Simulation summary

According to r²SCAN, zinc-blende BN (temperature: 300, carriers: holes, doping: 19) has a computed band gap of the bands used of 5.00 eV.